When Mo substituting for Ta in TaCo2Al [Fm-3m] (1 in 8) is calculated with DFT (PBEsol), the ΔE_sub is 1.1 eV.
When manganese at the nickel position (Mn_Ni) (8-fold site) in Y₂Ni₃TiGe₄ [P4̄m2, no. 115] (sublattice concentration 1/12) is calculated with r2SCAN meta-GGA (remark: doubtful), the ΔE_sub is 1.0 eV.
When chlorine at the oxygen position (Cl_O) (next to 2 B) in YBO₂Se [Cmc2₁, no. 36] (sublattice concentration 1/12) is calculated with mBEEF (remark: doubtful: it includes the strain energy of another functional's geometry), the ΔE_sub is 6.9 eV.
When nitrogen at the oxygen position (N_O) in H₂MnOCl₂ [Pnma, no. 62] (sublattice concentration 1/8) is calculated with DFT (PBEsol), the ΔE_sub is 3.1 eV.